Simulation summary

At the SevenNet-0 (machine-learned potential) level, HfPtBi (I4mm) (remark: without LO-TO splitting) shows a highest-frequency Γ mode without LO–TO splitting of 137 cm^-1.
At the r²SCAN+D3(BJ) level, the Ge_Sb defect (3-fold site) in Sb2S3 (C2/m) (1 in every 12 substituted) shows an a-axis length of 14.65 Å, a cell parameter along the b axis of 3.772 Å, a length of lattice vector c of 8.960 Å, an average distance from the dopant site to its 3 nearest neighbors of 2.371 Å and a change in average atomic volume of -2.651 %.
At the DFT (LDA) level, the V_Mn⁰ defect in full-Heusler MnCo2Si (supercell size: 32 atoms) shows a N(E) within ~0.4 eV of E_F of 0.543 states/eV per atom, a spin polarisation in the vicinity of the Fermi level of 41.28 %, a total magnetic moment per cell of 33 μ_B and a largest single-site spin moment (m_max) of 2.744 μ_B.
At the HSE06@PBE level, the CdAl2HfO6(11-20) surface (P-3m1) (thickness t = 5.1 Å) shows an electron affinity (EA) of 3.0 eV.
According to DFT-PBEsol, the (0001) surface of Ni3Sn (P63/mmc) (10.5 Å film) has a WF of 4.8 eV.
At the DFT (LDA) level, a neutral N interstitial in willemite-II Si3N4 (I-43d) (28-atom cell, N-rich) (remark: doubtful: it includes the strain energy of another functional's geometry) shows a formation energy E_f of 3.6 eV.
At the DFT-PBEsol level, ZrNbSn4S6Se6 (P3m1) shows a N(E) within ~0.4 eV of E_F of 0.166 states/eV per atom.
At the DFT (LDA) level, the V_Zn⁰ defect (site 1 of 3) in ordered Cd0.25Zn0.75O (P3m1) (32-atom supercell, referenced to the pure elements) (remark: doubtful: it includes the strain energy of another functional's geometry) shows a formation energy E_f of 5.6 eV.
At the BLYP level, the Ga_Si defect in HfNi2Si2 (I4/mmm) (-1.6% equibiaxial strain parallel to (001), Ga doping level 25%) shows a N(E) within ~0.4 eV of E_F of 0.624 states/eV per atom.
According to HSE06@PBE, the Pb2Bi2Te5(010) surface (Cm) (thickness t = 12.7 Å) has a calculated E_g (direct) of 1.428 eV.
According to DFT-PBE, the CuAu-type NiPt(110) surface (thickness t = 5.8 Å) (remark: doubtful) has a N(E) within ~0.2 eV of E_F of 1.725 states/eV per atom.
According to MACE-MPA-0 (machine-learned potential), the V_Ge⁰ defect (site 2 of 8) in SiGe2 (P3m1) (supercell of 36 atoms, under germanium-rich conditions) has a formation energy E_f of 2.7 eV.
According to r²SCAN+D3(BJ), a sheet of ZrSeTe (P3m1) (3 layers) has a WF of 5.0 eV.
At the GFN1-xTB (tight binding) level, the P_Ge defect in ordered Si0.75Ge0.25 (Imm2) (1 in every 8 substituted) shows a calculated energy separation between the highest filled and lowest empty states of 0.000 eV.
According to DFT-PBE, PtNiGeSi (P2_1/m) has a N(E) within ~0.2 eV of E_F of 0.322 states/eV per atom.
At the DFT-PBEsol level, a neutral As vacancy in Al4P3As (Cm) (32-atom cell) shows a total magnetic moment per cell of 1 μ_B and a largest single-site spin moment (m_max) of 0.052 μ_B.